DFT results

* Cl at the Σ9 symmetric tilt GB in bcc W with boundary plane (114) and tilt axis [1-10], interstitial solute, 4.69×10¹⁴ atoms/cm²: PBEsol with spin–orbit coupling + Landauer transport (remark: the same calculation in r2SCAN missed its lab check on pure metals' clean boundaries; the solute changed the boundary's structure; the functionals differ widely on the added resistance; may not be converged) impurity-induced excess boundary resistance (resistance × area) 0.11 fΩ m², area-specific resistance 1.70 fΩ m², average electron reflection coefficient 57.9 %, Landauer conductance per unit area 0.3397 ×10¹⁵ S/m²